First-principles data

Crystal  Space group  Method  Magnetic moment [μB/atom]
gadolinium aluminum oxide Gd$_{4}$Al$_{4}$O$_{11}$  Pm  r2SCAN+rVV10  0.00
Ba-Sn-Bi compound Ba$_{3}$Sn$_{4}$Bi  I4/mcm  r2SCAN+rVV10  0.00